Task: estimate the HSE06 result for In4AlP4Sb [Imm2] (at 1 GPa) (remark: doubtful).
Answer: extinction coefficient at 589 nm 0.249

Task: estimate the HSE06 result for PbS [Cmcm] (at 2 GPa) (remark: doubtful).
Answer: extinction coefficient at 589 nm 0.317

Q: What does PBEsol give for ordered In0.25Ga0.75P0.25Sb0.75 [#38] (remark: doubtful)?
A: The extinction coefficient at 589 nm is 1.637.

Q: What does HSE06 give for In4Al2Sb3As3 [#115] (-1.2% (001) biaxial strain) (remark: doubtful)?
A: The extinction coefficient at 589 nm is 0.554.

Task: estimate the r²SCAN result for In5GaAs3Sb3 [Pmm2] (remark: doubtful).
Answer: extinction coefficient at 589 nm 1.199

Q: What does B3PW91 give for Ag2HgSnS2Se2 [#42] (remark: doubtful)?
A: The extinction coefficient at 589 nm is 0.441.

Q: What does mBJ give for MgHg3Se2Te2 [Cmm2] (remark: doubtful)?
A: The extinction coefficient at 589 nm is 0.552.

Q: What does r²SCAN give for Hf2ZrVO8 [#111]?
A: The extinction coefficient at 589 nm is 0.027 and the refractive index at 193 nm is 2.406.

Q: What does r²SCAN give for RbNiO6I [#149] (at p = 6 GPa) (remark: doubtful: two programs disagree under PBEsol)?
A: The extinction coefficient at 589 nm is 0.577, the refractive index at 193 nm is 1.373 and the extinction coefficient at 193 nm is 0.655.

Task: estimate the r²SCAN result for B4N2AsSb [#115].
Answer: extinction coefficient at 589 nm 0.240, refractive index at 193 nm 3.085 and extinction coefficient at 193 nm 2.188